When a tungsten-for-gallium substitution in β-Ga2O3 (charge 0, spin 3/2, on the Ga site with 6 O at a mean 2.00 Å, about Cs symmetry, nucleus: Ga with 4 O at 1.82 to 1.86 Å, 3.4 Å from the atom with the most spin, mean of 2 alike) is calculated with hybrid DFT (HSE06), the ⁶⁹Ga quadrupole coupling constant is 18.9 MHz, the EFG asymmetry parameter η is 0.57, the integrated spin magnetization in the atom's Voronoi volume is 0.006 electrons, the s-orbital spin population in the atom's PAW sphere is 0.004 electrons, the PAW-sphere p spin population of the atom is 0.003 electrons and the d-orbital spin population in the atom's PAW sphere is 0.001 electrons. We ran hybrid DFT (HSE06) on a complex of a scandium-for-gallium substitution and a fluorine interstitial defect in GaN (charge 0, spin 1/2, about Cs symmetry, nucleus: Ga with 4 N at 1.94 to 1.95 Å, 4.15 Å from the atom with the most spin, mean of 2 alike) (remark: this charge is never the stable one) and found that its ⁶⁹Ga quadrupole coupling constant is -1.20 MHz, its EFG asymmetry parameter η is 0.44, its integrated spin magnetization in the atom's Voronoi volume is 0.002 electrons, its PAW-sphere p spin population of the atom is 0.001 electrons and its d-orbital spin population in the atom's PAW sphere is 0.001 electrons.